Computed values

With DD-RSH-CAM, we obtain for Cu on Si's site in Si2ON2 [Cmc21] (remark: less sure for a partly filled d or f shell; the host's gap may be too wide; this method missed its lab check) an ε(+/0) − Ev of 1.59 eV, an Ec − ε(+/0) of 6.52 eV, an ε(0/−) − Ev of 2.63 eV, an Ec − ε(0/−) of 5.48 eV, an ε(−/2−) − Ev of 3.03 eV and an Ec − ε(−/2−) of 5.08 eV.